Computed values

film of Pt$_{5}$Se$_{4}$(001) [P2$_{1}$/c] on LaInO$_{3}$(100) [Pnma] by r²SCAN+rVV10 (remark: this method failed a lab check: work of separation) → work of separation 0.84 J/m²
AgScSe$_{2}$(10-14) [P-3m1]/BiOF(001) [P4/nmm] heterostructure by r²SCAN+rVV10 with HSE06 band edges → valence offset (film less substrate) 3.23 eV
film of NdGa$_{2}$(0001) [P6/mmm] on Al$_{2}$O$_{3}$(0001) [R-3c] by r²SCAN+rVV10 (remark: this method failed a lab check: work of separation) → work of separation 1.96 J/m²
LaRu$_{2}$/InAlAs$_{2}$(110) interface by r²SCAN → interface energy -1.02 J/m²